CoGeNi7Si3 (Pm, no. 6) was studied in DFT (LDA) (remark: doubtful: it includes the strain energy of another functional's geometry), where its E_form equals -0.6 eV per atom.
Within PBE+U, Bi2Co2Ga2O9 (Pbam, no. 55) is found to have an E_form of -1.7 eV per atom.
Within PET-MAD-S 1.6 (machine-learned potential), AlGa6P7 (R3m, no. 160) is found to have an E_form of -0.6 eV per atom.
IrAu (Pm-3m) was studied in MACE-MPA-0 (machine-learned potential), where its E_form equals 0.6 eV per atom.
C2SiW (P3m1, no. 156) was studied in PET-OMat-S (machine-learned potential), where its E_form equals 0.3 eV per atom.
Within DFT (LDA), GeIn3 (Fm-3m, no. 225) is found to have an E_form of 0.1 eV per atom.
Within DFT (LDA), Au3Cu3Sn2 (P-6m2, no. 187) (remark: doubtful: it includes the strain energy of another functional's geometry) is found to have an E_form of 0.1 eV per atom.
AgMnCu2F7 (C2/m) was studied in PBE+U, where its E_form equals -2.0 eV per atom.
Cu2H (C2/m, no. 12) was studied in vdW-DF-cx (remark: doubtful: it includes the strain energy of another functional's geometry), where its E_form equals 0.1 eV per atom.
Within WC, lanthanum scandium oxide (P3m1, no. 156) (remark: doubtful: it includes the strain energy of another functional's geometry) is found to have an E_form of -3.5 eV per atom.
In3Mg (Cmmm, no. 65) was studied in PBE+D3(BJ) (remark: doubtful: it includes the strain energy of another functional's geometry), where its E_form equals -0.1 eV per atom.
Within MACE-MPA-0 (machine-learned potential), sodium monoxide (P63/mmc, no. 194) is found to have an E_form of -1.1 eV per atom. Experiment gives Na2O (α, cubic) a formation enthalpy of -418 kJ/mol (298 K).
F4FeNi (Cmmm, no. 65) was studied in DFT (PBEsol), where its E_form equals -1.8 eV per atom.
AgCoSi2 (Pmc21, no. 26) was studied in DFT (LDA) (remark: doubtful: it includes the strain energy of another functional's geometry), where its E_form equals -0.1 eV per atom.
Within DFT (PBEsol), MgZn3O4 (R3m) is found to have an E_form of -1.8 eV per atom.
PbSi9 (I-4m2, no. 119) was studied in MACE-MPA-0 (machine-learned potential), where its E_form equals 0.1 eV per atom.
In6GaBN8 (P-42m) was studied in MACE-MPA-0 (machine-learned potential), where its E_form equals 0.0 eV per atom.
Fe2Mo2O7 (Fdd2) was studied in PBE+U, where its E_form equals -1.8 eV per atom.
Within DFT (PBE), YScInN3 (Imm2) (remark: doubtful: it includes the strain energy of another functional's geometry) is found to have an E_form of -1.1 eV per atom.
Within DFT (r2SCAN), cadmium(II) sulfide (P63mc, no. 186) is found to have an E_form of -0.8 eV per atom. In the lab, CdS (greenockite, P63mc) shows a formation enthalpy of -161.9 kJ/mol (298.15 K).
Within PET-OMat-S (machine-learned potential), ordered PbS0.5Se0.5 (R-3m, no. 166) (remark: doubtful: it includes the strain energy of another functional's geometry) is found to have an E_form of -0.6 eV per atom.
ordered Ta0.5Nb0.5C (R-3m, no. 166) was studied in PET-OMat-S (machine-learned potential), where its E_form equals -0.6 eV per atom.
B2CoFe (Amm2, no. 38) was studied in DFT (PBE), where its E_form equals -0.4 eV per atom.
Within r2SCAN+rVV10, AlGa3P2Sb2 (Cm) (remark: doubtful: it includes the strain energy of another functional's geometry) is found to have an E_form of 0.0 eV per atom.
Within DFT (r2SCAN), C2TaW (R-3m, no. 166) (remark: doubtful: it includes the strain energy of another functional's geometry) is found to have an E_form of -0.2 eV per atom.
Ga2InSb3 (Cm, no. 8) was studied in DFT (PBE), where its E_form equals -0.1 eV per atom.
Within DFT (r2SCAN), NbO4Ru (I-4m2, no. 119) (remark: doubtful: it includes the strain energy of another functional's geometry) is found to have an E_form of -1.9 eV per atom.
La5Pb3 (P63/mcm, no. 193) was studied in DFT (PBE), where its E_form equals -0.6 eV per atom. When La5Pb3 (P63/mcm) is measured, the formation enthalpy is -575.7 kJ/mol (direct isoperibol calorimetry).
Within WC, Ni2Pd2PtSi3 (Pm, no. 6) (remark: doubtful: it includes the strain energy of another functional's geometry) is found to have an E_form of -0.4 eV per atom.
Al2In3N7Y2 (R3m, no. 160) was studied in DFT (PBE) (remark: doubtful: it includes the strain energy of another functional's geometry), where its E_form equals -0.6 eV per atom.
ordered Ta0.4Nb0.6N (R-3m, no. 166) was studied in PET-OMAD-S (machine-learned potential), where its E_form equals -1.2 eV per atom.
AgH4O4Sb (P2/m, no. 10) was studied in PBE+D3(BJ), where its E_form equals -0.8 eV per atom.